{"compound": "K2NbBiO6", "space_group": "#225", "method": "vdW-DF2", "remark": "doubtful: it includes the strain energy of another functional's geometry", "formation energy per atom [eV/atom]": -1.97}
{"compound": "Al6N2P3As", "space_group": "#156", "method": "WC", "formation energy per atom [eV/atom]": -0.56}
{"compound": "Ag2CdHfSe2Te2", "space_group": "#42", "method": "r2SCAN", "formation energy per atom [eV/atom]": -0.57}
{"compound": "W2Sn2SSe7", "space_group": "#156", "method": "LDA", "remark": "doubtful: it includes the strain energy of another functional's geometry", "formation energy per atom [eV/atom]": -0.23}
{"compound": "KIn2TaSe4", "space_group": "#121", "method": "N12", "formation energy per atom [eV/atom]": -0.60}
{"compound": "SiSSe", "space_group": "#9", "method": "r2SCAN", "formation energy per atom [eV/atom]": -0.63}
{"compound": "HfS2 (hafnium(IV) sulfide)", "space_group": "#29", "method": "HSE06", "remark": "doubtful: it includes the strain energy of another functional's geometry", "formation energy per atom [eV/atom]": -1.59}
{"compound": "Cu2CdGeS2Te2", "space_group": "#42", "method": "SCAN+rVV10", "formation energy per atom [eV/atom]": -0.30}
{"compound": "TiIr3O8", "space_group": "R-3", "method": "PBEsol", "formation energy per atom [eV/atom]": -1.33}
{"compound": "Y2C3N6", "space_group": "#12", "method": "MS1", "formation energy per atom [eV/atom]": -0.83}
{"compound": "NbRh2Al", "space_group": "#225", "method": "r2SCAN", "formation energy per atom [eV/atom]": -0.69}
{"compound": "HgSn2ZnTe4", "space_group": "#12", "method": "r2SCAN", "formation energy per atom [eV/atom]": -0.20}
{"compound": "Sr5SeS3Te", "space_group": "#8", "method": "PET-MAD-S 1.6 (machine-learned potential)", "formation energy per atom [eV/atom]": -2.37}
{"compound": "VCr2Rh9", "space_group": "#164", "method": "PBEsol", "formation energy per atom [eV/atom]": -0.21}
{"compound": "MgScZr", "space_group": "I4mm", "method": "HSE06", "formation energy per atom [eV/atom]": -0.06}
{"compound": "Fr2NbSeI4Cl", "space_group": "#107", "method": "PET-MAD-S 1.6 (machine-learned potential)", "formation energy per atom [eV/atom]": -1.40}
{"compound": "BaMgOS", "space_group": "#186", "method": "r2SCAN+D3(BJ)-ATM", "formation energy per atom [eV/atom]": -2.47}
{"compound": "Zr5TiN6", "space_group": "#164", "method": "PET-OMAD-S (machine-learned potential)", "formation energy per atom [eV/atom]": -1.95}
{"compound": "TiWSSe3", "space_group": "#156", "method": "HSE06", "remark": "doubtful: it includes the strain energy of another functional's geometry", "formation energy per atom [eV/atom]": -0.92}
{"compound": "Zn3GaAlSe6", "space_group": "#160", "method": "r2SCAN+D4", "formation energy per atom [eV/atom]": -0.77}
{"compound": "TaNbAsN", "space_group": "#25", "method": "SCAN", "remark": "doubtful: it includes the strain energy of another functional's geometry", "formation energy per atom [eV/atom]": -0.65}
{"compound": "MgAg2SnS4", "space_group": "#111", "method": "PET-OMAD-S (machine-learned potential)", "formation energy per atom [eV/atom]": -0.54}
{"compound": "Ta2W2S7Se", "space_group": "#156", "method": "r2SCAN", "remark": "doubtful: it includes the strain energy of another functional's geometry", "formation energy per atom [eV/atom]": -0.85}
{"compound": "Cu2AlGaSTe3", "space_group": "#1", "method": "PET-MAD-S 1.6 (machine-learned potential)", "formation energy per atom [eV/atom]": -0.49}